Compound; Case; Method; Remark; Layer-resolved defect-induced band shift vs. E_F (cation layer 1) [eV]; Layer-resolved defect-induced band shift vs. E_F (cation layer 2) [eV]; Layer-resolved defect-induced band shift vs. E_F (cation layer 3) [eV]; Layer-resolved defect-induced band shift vs. E_F (cation layer 4) [eV]; Layer-resolved defect-induced band shift vs. E_F (cation layer 5) [eV]; Layer-resolved defect-induced band shift vs. E_F (cation layer 6) [eV]
short-circuited Ag(111)/Hf0.5Zr0.5O2(001)/Ag(111) capacitor with a polar Pca2_1 film; 8 cation planes thick, ordered alloy, fcc Ag strained to fit the film, abrupt single-domain model, polarization counted from cubic fluorite, polarized from bottom to top, with one O moved from the film's outermost layer into the electrode at the top interface, one per 79 Å², neutral cell, planes counted from the interface that the polarization points away from; r²SCAN+rVV10; not checked against measurements; -0.06; -0.06; -0.07; -0.08; -0.10; -0.14